Simulation summary

* Bi4Ta2O11 (space group P-1), (010) surface, ending in BiO over O: r²SCAN surface energy 0.61 J/m²
* GdScS3 (space group #62), (1 0 0) facet, outermost layer 2 S, subsurface Gd: r²SCAN surface energy 0.82 J/m²
* Ba7Al13 (space group #164), (0001) facet, outermost layer a half layer of Ba, subsurface Al: r²SCAN surface energy 0.47 J/m²
* Sc6Mg3O (space group #166), (01-12) facet, outermost layer 2 Mg, subsurface Sc: r²SCAN surface energy 1.03 J/m²
* MnCo2Al3 (space group #123), (1 0 0) facet, outermost layer a half layer of MnCo2, subsurface 3 Al: r²SCAN surface energy 2.43 J/m²
* Co5Al4Si (space group P4/mmm), (001) surface, ending in half a plane of Si over Co: r²SCAN surface energy 2.56 J/m²
* Fe3Al2Si3 (space group P-1), (010) surface, ending in Si over Al: r²SCAN surface energy 2.00 J/m²
* OsSbS (space group P21/c), (100) surface, ending in Sb over Os: r²SCAN surface energy 1.35 J/m²
* beta-Au2Al, (0 2 1) facet, outermost layer Au2Al, subsurface Au: r²SCAN surface energy 0.94 J/m²
* chalcopyrite ZnSnP2, (1 1 0) facet, outermost layer P, subsurface ZnSn: r²SCAN surface energy 0.83 J/m²
* Sr13Al6Si8O (space group C2/m), (100) surface, ending in 2 Sr over Sr: r²SCAN surface energy 0.45 J/m²
* Hg2SnS2Br2 (space group P21/c), (100) surface, ending in Br over Hg: r2SCAN+rVV10 surface energy 0.30 J/m²
* Na2BaMg(PO4)2 (space group P-3), (01-12) surface, ending in O over NaO: r²SCAN surface energy 0.76 J/m²
* CaO2 (space group Pna21), (100) surface, ending in O over Ca: r²SCAN surface energy 1.30 J/m²
* La6Ir2TeSe3 (space group #12), (1 1 -2) facet, outermost layer La6Ir2TeSe3, subsurface La6Ir2TeSe3: r2SCAN+rVV10 surface energy 0.73 J/m²
* Sb16Te3 (space group R-3m), (10-119) surface, ending in Sb16Te3 over Sb16Te3: r2SCAN+rVV10 surface energy 0.46 J/m²
* AgZn2InS4 (space group #121), (0 0 1) facet, outermost layer a half layer of Zn, subsurface 2 S: r²SCAN surface energy 0.63 J/m²
* NbCl4 (space group #12), (2 0 -1) facet, outermost layer 3 Cl, subsurface Cl: r2SCAN+rVV10 surface energy 0.12 J/m²
* CaTiSiO5 (space group C2/c), (110) surface, ending in O over CaSiO: r²SCAN surface energy 1.19 J/m²
* LaGaOS2 (space group #57), (1 1 1) facet, outermost layer GaS2, subsurface O: r²SCAN surface energy 0.64 J/m²
* ε-CoSi, (1 0 0) facet, outermost layer CoSi, subsurface CoSi: r²SCAN surface energy 2.11 J/m²
* Zr4Co2In5 (space group #10), (0 0 1) facet, outermost layer a half layer of In, subsurface In and Zr: r²SCAN surface energy 1.28 J/m²
* Cd2ZnSe2S (space group Cmc21), (100) surface, ending in CdSe over ZnS: r2SCAN+rVV10 surface energy 0.48 J/m²
* Heusler Co2TaAl, (1 1 0) facet, outermost layer Co2TaAl, subsurface Co2TaAl: r²SCAN surface energy 2.77 J/m²
* Ba2TeF2 (space group #139), (1 0 1) facet, outermost layer Ba, subsurface F: r2SCAN+rVV10 surface energy 0.69 J/m²
* lithium niobite (LiNbO2), (0001) facet, outermost layer a half layer of Li, subsurface O: r²SCAN (remark: The ionisation energy lies outside the usual range, so it may be wrong) surface energy 1.14 J/m²
* AgRuF6 (space group #148), (10-14) facet, outermost layer F, subsurface F: r²SCAN surface energy 0.25 J/m²
* Ag2HgGeS4 (space group #121), (0 0 1) facet, outermost layer a half layer of Ag, subsurface 2 S: r²SCAN surface energy 0.29 J/m²
* Sr2ZnMoO6 (space group #87), (1 1 2) facet, outermost layer 2 O, subsurface O: r²SCAN surface energy 0.97 J/m²
* Li5NBr2 (space group #71), (0 1 1) facet, outermost layer LiBr, subsurface Li: r²SCAN surface energy 0.32 J/m²
* C10H12Br4N2Pb (space group #12), (0 1 0) facet, outermost layer a half layer of Br, subsurface 4 H: r2SCAN+rVV10 surface energy 0.24 J/m²
* Ba2CrNbO6 (space group #194), (10-10) facet, outermost layer a half layer of O, subsurface Ba3Nb2O2: r2SCAN+U surface energy 1.39 J/m²